DFT results

r2SCAN predicts that Ba incorporated on the Al sublattice in cubic ordered In0.25Al0.75As (space group P-43m) (an ordered alloy) (remark: this charge state isn't settled) has a shortest Ba–As separation, defect charge +1 of 2.92 Å and a Ba displacement from the ideal lattice site, charge state +1 of 1.01 Å.

r2SCAN predicts that Ba incorporated on the Al sublattice in CuAu-ordered Ga0.5Al0.5As (an ordered alloy) has a shortest Ba–As separation, defect charge 0 of 2.92 Å, a Ba displacement from the ideal lattice site, charge state 0 of 0.89 Å, a shortest Ba–As separation, defect charge -1 of 2.97 Å and a Ba displacement from the ideal lattice site, charge state -1 of 0.76 Å.